## P42/nmc-phase ZrO$_{2}$ whose cation sites are 6.25% Cr and whose O sites are 1.56% vacant, the vacancies compensating the dopant, 0 GPa, Zr$_{30}$Cr$_{2}$O$_{63}$ quasirandom supercell, single configuration
r2SCAN+rVV10 results
effective coordination number of Cr: 5.4
mean bond length of Cr: 1.982 Å
effective coordination number of Zr: 6.5
mean bond length of Zr: 2.146 Å
effective coordination number of O: 3.2
mean bond length of O: 2.134 Å